DFT results

When ordered Ba₀.₅Sr₀.₅O [P4/mmm, tetragonal] is calculated with rSCAN (remark: doubtful: it includes the strain energy of another functional's geometry), the ΔH_mix relative to SrO (Fm3̄m) and BaO (Fm3̄m) is 57.96 meV/atom.